compound & symmetry & method & result \\
\hline
WMoPt₂ & #123 & OFR2 & mean atomic volume 15.1 Å^3/atom \\
MnPtO₄ & #2 & r2SCAN+rVV10 & magnetic moment 0.00 Bohr magnetons per atom \\